DFT results

We ran r2SCAN meta-GGA on La2AgAl2 in C2/m and found that its average La Bader charge is 1.14 e, its average Ag Bader charge is -1.50 e and its average Al Bader charge is -0.39 e.
We ran r2SCAN meta-GGA on Nb5W4Mo in P4/mmm and found that its average Nb Bader charge is 0.66 e, its average W Bader charge is -0.69 e and its average Mo Bader charge is -0.54 e.
When RhPt8Ga6 in R-3 is calculated with r2SCAN meta-GGA, the average Rh Bader charge is -0.38 e, the average Pt Bader charge is -0.61 e and the average Ga Bader charge is 0.88 e.
We ran r2SCAN meta-GGA on A15 Ti3Hg in Pm-3n and found that its average Ti Bader charge is 0.73 e and its average Hg Bader charge is -2.18 e.